DFT results

- α-krypton(II) fluoride (#139): vdW-DF2 average electron effective mass 1.16 m0
- cadmium monosulfide (#186): PBEsol+D3 average electron effective mass 0.12 m0; vs experiment: CdS (hexagonal, P63mc): electron mass 0.21 m_e